Computed values

Q: What does DFT (r2SCAN) give for a Zn atom (bonded to 3 O; to 4 O without the defect; 3.77 Å from the defect) at interstitial H (charge -1; as a hydroxyl; nearest metals Ga at 2.4 Å, Ga at 2.5 Å, Zn at 2.5 Å, Zn at 2.7 Å and In at 2.9 Å) in InGaZnO₄ in a low-density amorphous state at 5.53 g/cm³ (remark: such values missed their lab check; a learned potential made the glass; metals trap two of the electrons, and in HSE06 such forms are almost never as stable as charge +1; includes a lasting rearrangement of the glass)?
A: The electric quadrupole interaction constant C_Q(⁶⁷Zn) is 43.2 MHz and the asymmetry parameter of the nuclear quadrupole interaction is 0.87.